First-principles data

According to DFT-HSE06, Rb2P3 (space group Fddd, orthorhombic) has a theoretical lowest direct bandgap of 1.73 eV. According to r2SCAN+rVV10, Tl4BaI6 (space group P4/mnc, tetragonal) has a theoretical lowest direct bandgap of 2.18 eV. According to DFT-HSE06, bismuth selenide chloride (BiSeCl) (space group Pnma, orthorhombic) has a theoretical lowest direct bandgap of 2.03 eV. At the DFT-HSE06 level, NaZnP (space group P4/nmm, tetragonal) shows a theoretical lowest direct bandgap of 1.77 eV.